* SnCSi (P3m1), neutral carbon-site vacancy (VC) (next to 1 Si), 24-atom cell, from the pure elements: MACE-MPA-0 (machine-learned potential) energy of formation 0.24 eV